First-principles data

| Formula | Symmetry | Case | Theory | Remark | Result |
|---|---|---|---|---|---|
| VPd3 | Pm-3m | Mo substituting for V, 25% Mo | WC | doubtful: the average over energy may be far from the value at the Fermi level itself, and can even change the other way | density of states within about 0.4 eV of the Fermi energy 0.987 states/eV per atom; spin polarisation near the Fermi level 71.98 % |
| In5Sn3 | P4/mmm, tetragonal | substitutional Pb impurity at the Sn site (Pb_Sn) (site 1 of 2), dopant: Pb, 16.7% | PBEsol | - | density of states within about 0.4 eV of the Fermi energy 0.479 states/eV per atom |
| As2S5 | Fdd2, orthorhombic | substitutional Se impurity at the S site (Se_S) (next to 2 As), site fraction 1/30 | LDA | doubtful: it includes the strain energy of another functional's geometry | substitutional energy 0.30 eV |
| Ti3CrCN3 | R3m, rhombohedral | neutral vacancy on the N sublattice (V_N) (site 2 of 3), 32 atoms/cell | PBEsol | - | density of states within about 0.4 eV of the Fermi energy 0.420 states/eV per atom; spin polarisation near the Fermi level 5.83 %; net μ_spin per cell 7.468 μ_B; largest atomic spin magnetic moment 2.058 μ_B |
| Mg3In2Ga | Cmmm | (010) surface, 13.6 Å film | HSEsol | - | electron work function 3.95 eV |
| Pt3Ag2 | - | slab model of the (0001) surface, ≈12 Å thick, Pt → Ni substitution at the outermost Pt sites | PBEsol | - | avg. NN distance r_NN 2.663 Å; thickness t measured between outermost atomic centres 8.970 Å; distance from a substituted site to the nearest host atom in the film 2.640 Å |
| MgVN2 (10-10) | R-3m, rhombohedral | 4.2-Å-thick slab | r²SCAN+D3(BJ)-ATM | - | electron work function 4.23 eV |
| Ba4Li3AgHf2S10 | P1, triclinic | - | PBEsol | - | average distance from Ag to its 4 nearest neighbors 2.506 Å |